First-principles data

Calculations on Rb2NaAgTiSe4 in C222, #21 with DFT-PBEsol (remark: doubtful: the cell and its end members may not have kept one structure) yield a mixing energy relative to Rb2Ag2TiSe4 and Rb2Na2TiSe4 in the C222 structure of -8.193 meV/atom.